r²SCAN predicts that HgCd2S3 [Cc] has a formation energy per atom of -0.60 eV atom⁻¹.

r²SCAN+rVV10 gives PtGe7Te16 [#82] a formation energy per atom of 0.00 eV atom⁻¹.

GGA-PBEsol predicts that Sc2OsIr [#225] has a formation energy per atom of -0.68 eV atom⁻¹.

HSE predicts that Zn3Al2S6 [C2] has a formation energy per atom of -1.08 eV atom⁻¹.

r²SCAN gives TmNi3Ga2 [P6/mmm] a formation energy per atom of -0.57 eV atom⁻¹.

r²SCAN gives Mg3In2O6 [#26] a formation energy per atom of -2.35 eV atom⁻¹.

GGA-PBEsol gives SrNb8O14 [#55] a formation energy per atom of -2.61 eV atom⁻¹.

GGA-PBEsol predicts that La6Rh3Pd [#11] has a formation energy per atom of -0.57 eV atom⁻¹.